[PET-OMAD-S (machine-learned potential)] TaNb4CN4 (Amm2), +1.5% shear strain between [010] and [100]: energy relative to the unstrained cell = 1.307 meV/atom, shear stress = 2.557 GPa
[GGA-PBE] Al3BN4 (P3m1), at 4 GPa: computed band gap = 4.36 eV
[SevenNet-l3i5 (machine-learned potential)] Bi₂InGaO₆ (P3̄m1): formation energy = -1.07 eV/atom
[PET-OMat-S (machine-learned potential)] Tl2LiInCl6 (P4/mmm) (remark: without LO-TO splitting): highest zone-center phonon = 294 cm-1
[PBE+D3(BJ)] CaGa₂As₂ (R3̄m), +2% [112̄0] uniaxial strain: lowest optical phonon at the zone centre (negative if imaginary) = 72.01 cm⁻¹
[LDA] Ge₂Au₂Te₅ (P3̄m1) (remark: doubtful): density of states within about 0.2 eV of the Fermi level = 0.438 states/eV per atom
[GGA-PBE] WMo3N4 (P2/m): volume = 10.1 Å³/atom
[RPBE] SrLaInO₄ (I4mm): volume = 16.1 Å³/atom
[AM05] MgAl₂TiO₆ (P4/mmm) (remark: doubtful: it includes the strain energy of another functional's geometry): formation energy = -2.51 eV/atom
[GW (G₀W₀@PBE)] 2H-Si₀.₅Ge₀.₅, +1.6% equibiaxial strain in (101̄0) (remark: doubtful: the step to a band edge, which was taken from another method's bands, may not hold here): computed band gap = 0.67 eV [experimental value: Si0.5Ge0.5 (alloy, amorphous): optical gap = 1.45 eV (film, hydrogenated a-Si,Ge:H, about 50 at.% Ge, glow discharge, Tauc plot)]
[GGA-PBE] ordered Hf₀.₇₅Ti₀.₂₅O₂ (I4̄2m): hole mass (harmonic mean over directions) = 1.654 m_e
[GFN1-xTB (tight binding)] AuAg₅Cl₆ (R3): volume = 27.7 Å³/atom